First-principles data

| formula | case | method | remark | ΔE_rxn per molecule (vs uncoated surface + gas, negative if favourable) [eV] |
|---|---|---|---|---|
| bare Ru(0001) | ordered monolayer of the carboxylic acid C7H6O2 (R-COOH → RCOO* + ½ H2, R = phenyl), 3.17 molecules per nm², 1 per cell | optB88-vdW on rev-vdW-DF2 geometries | not checked against measurements | -1.75 |